NbPtTl (No. 216) by QSGW -> calculated lowest direct bandgap 1.018 eV
ordered Sc0.75Al0.25N (No. 12), (001) plane strained biaxially by +1.5%, remaining dimensions unchanged by B3LYP -> calculated lowest direct bandgap 2.806 eV
PbClI (No. 62) by SCAN0 -> calculated lowest direct bandgap 4.529 eV
chalcopyrite MgGeP2 by LDA -> calculated lowest direct bandgap 1.326 eV; vs measured: MgGeP2 (sphalerite, F-43m): band gap = 2.0 eV
ordered Hg0.5Mg0.5Se0.75Te0.25 (No. 115), +1.6% equibiaxial strain in (100) by HSE -> calculated lowest direct bandgap 0.838 eV, E_strained − E_unstrained 3.455 meV atom⁻¹, mean biaxial stress (tension positive) 1.183 GPa
InNbO4 (Pnc2), +1.2% biaxial strain in the (001) plane by DD-r2SCANH -> calculated lowest direct bandgap 5.517 eV
SrZnSO5 (C2/c) by HISS -> calculated lowest direct bandgap 4.717 eV, hole effective mass (harmonic mean over directions) 2.105 m₀
LaHf2NbO8 (No. 82) by TPSSh -> calculated lowest direct bandgap 4.623 eV
BaNbBiO6 (No. 149) by PBEsol+U -> calculated lowest direct bandgap 1.368 eV
Li2PtH6 (No. 225), +3.6% equibiaxial strain in (001) by r²SCAN -> calculated lowest direct bandgap 4.800 eV
YGaAl3N5 (No. 44), +1% equibiaxial strain in (100) by PBE0 -> calculated lowest direct bandgap 3.946 eV
LiSbTe2 (No. 166) by M06-SX -> calculated lowest direct bandgap 1.422 eV
ordered Cs0.5Rb0.5H2N (No. 6), at the lattice parameters of CsKH4N2 by HSE -> calculated lowest direct bandgap 3.367 eV
BaBeSiO4 (Cm) by DD-PBE0 -> calculated lowest direct bandgap 7.907 eV
Ga2Al5P4Sb3 (R3m), +3% biaxial strain in the (11-20) plane by HSE -> calculated lowest direct bandgap 0.212 eV, E_strained − E_unstrained 20.13 meV atom⁻¹, mean biaxial stress (tension positive) 4.347 GPa
Cd2HgSe3 (No. 9) by HSE -> calculated lowest direct bandgap 0.934 eV